When K5InO4 in P2/m, no. 10 is calculated with SevenNet-l3i5 (machine-learned potential) (remark: doubtful: it relaxed to a cell whose proportions differ from the given one's by over 8%), the ΔHf is -1.16 eV/atom.

We ran BLYP on CsGaTe2 in C2, no. 5 (remark: doubtful: it includes the strain energy of another functional's geometry) and found that its ΔHf is -0.77 eV/atom.

We ran DFT-PBEsol on Sn3Pb3Si4Ge2 in Cm, no. 8 and found that its ΔHf is 0.22 eV/atom.

When ZrTaAs2 in P-6m2, no. 187 is calculated with DFT-HSE06, the ΔHf is -0.83 eV/atom.

We ran DFT-PBEsol on RhCu3Ag in Cm and found that its ΔHf is 0.13 eV/atom.

We ran DFT-PBEsol on LiHfPtGa in F-43m, no. 216 and found that its ΔHf is -0.84 eV/atom.

When Cs2NaTaSe4 in I-42m is calculated with TM, the ΔHf is -1.11 eV/atom.

We ran DFT-PBEsol on InGaAl2Sb4 in P-4m2, no. 115 and found that its ΔHf is -0.09 eV/atom.

We ran PBEsol+D3(BJ) on orthorhombic InS (remark: doubtful: it includes the strain energy of another functional's geometry) and found that its ΔHf is -0.66 eV/atom. Measurements on it find a formation enthalpy of -32 kcal/mol (298 K).

We ran DFT-r2SCAN on PbInFeF6 in P3m1, no. 156 and found that its ΔHf is -2.39 eV/atom.

We ran DFT (LDA) on Au3Sn4 in C2/m, no. 12 (remark: doubtful: it includes the strain energy of another functional's geometry) and found that its ΔHf is -0.20 eV/atom.

We ran DFT-HSE06 on SnCd2Te3 in Pmn21, no. 31 and found that its ΔHf is -0.42 eV/atom.

We ran DFT-r2SCAN on Ru2Si in P-62m, no. 189 and found that its ΔHf is -0.33 eV/atom.

We ran MS-PBEl on Nb2CoSi2 in Immm, no. 71 and found that its ΔHf is -0.66 eV/atom.

When MgLaCu2 in R-3m is calculated with MS-B86bl, the ΔHf is -0.17 eV/atom.

We ran DFT-HSE06 on PtRh4Ti5 in P4/mmm, no. 123 and found that its ΔHf is -0.87 eV/atom.

When HfV2Al3In in Fmm2, no. 42 is calculated with DFT (LDA) (remark: doubtful: it includes the strain energy of another functional's geometry), the ΔHf is -0.20 eV/atom.

When Y2TeH4 in R-3m, no. 166 is calculated with mBEEF, the ΔHf is -0.89 eV/atom.

We ran DFT-HSE06 on MoNb2CN2 in I4/mmm, no. 139 and found that its ΔHf is -0.64 eV/atom.

When K2Ca2IBr5 in P1, no. 1 is calculated with r2SCAN+rVV10, the ΔHf is -2.30 eV/atom.

When Na2CdOTe in P4/mmm, no. 123 is calculated with SevenNet-0 (machine-learned potential), the ΔHf is -0.96 eV/atom.

When SnMo3S5Te3 in P3m1, no. 156 is calculated with rVV10, the ΔHf is -0.49 eV/atom.

We ran DFT-HSE06 on TaPd6Al in P4/mmm, no. 123 and found that its ΔHf is -0.75 eV/atom.

We ran DFT-PBEsol on InGaBSb3 in Imm2, no. 44 and found that its ΔHf is 0.24 eV/atom.

When Ni2As in P4/nmm, no. 129 is calculated with rMS-RPBEl (remark: doubtful: it includes the strain energy of another functional's geometry), the ΔHf is -0.25 eV/atom.

We ran MS0 on ZnAg6Al in P-6m2 (remark: doubtful: it includes the strain energy of another functional's geometry) and found that its ΔHf is -0.09 eV/atom.

When Sn2Au4SbBi in I4/mmm, no. 139 is calculated with PET-MAD-S 1.6 (machine-learned potential), the ΔHf is 0.01 eV/atom.

We ran vdW-DF-cx on GeHf3C3Sn in Amm2, no. 38 (remark: doubtful: it includes the strain energy of another functional's geometry) and found that its ΔHf is 0.26 eV/atom.

When YIn5Bi2O14 in C2/m, no. 12 is calculated with DFT-PBEsol, the ΔHf is -1.57 eV/atom.

We ran WC on Nb5Ga in Cmmm (remark: doubtful: it includes the strain energy of another functional's geometry) and found that its ΔHf is -0.13 eV/atom.

We ran PET-OMat-S (machine-learned potential) on Ga2Al5As5Sb2 in R3m and found that its ΔHf is -0.35 eV/atom.

We ran r2SCAN-L on Ta2Ni2Sn in Cmmm, no. 65 and found that its ΔHf is -0.11 eV/atom.